Cs3 I9 Y2 in #194 / r2SCAN+rVV10 / distance to the next valence band: 0.00 eV
Ti2Se3 in C2/c / r2SCAN meta-GGA / states at the Fermi level per eV per atom of its element (Ti 3d): 0.77 / states at the Fermi level per eV per atom of its element (Se 4p): 0.088
Ba1 In2 Ni2 in #12 / r2SCAN meta-GGA / shear modulus: 25.0 GPa / Young's modulus: 64.2 GPa / Poisson ratio: 0.28 / density: 7.07 g/cm³ / hydrostatic bulk modulus: 43.7 GPa / universal anisotropy index: 1.2
Cl5 Pu1 Rb2 in #62 / r2SCAN+U / electrons per atom (filled shells, Rb 4p): 6.0 / band centre from the valence band top (filled shells, Rb 4p): -9.71 eV / electrons per atom (filled shells, Pu 6d): 1.8 / electrons per atom (filled shells, Pu 5f): 5.2 / band centre from the valence band top (filled shells, Pu 5f): -0.58 eV / electrons per atom (filled shells, Cl 3p): 5.5